interstitial H near the interface of Al2O3 on As-terminated In0.5Ga0.5As(001), defect 1.6 Å deep in In0.5Ga0.5As from its bottom As-terminated (001) face (interface 2, with Al2O3), +1 state bonded to 1 As, -1 state to 1 As by r2SCAN (remark: one site in one model; shallow levels aren't counted) => stable charge across the gap of In0.5Ga0.5As 1 e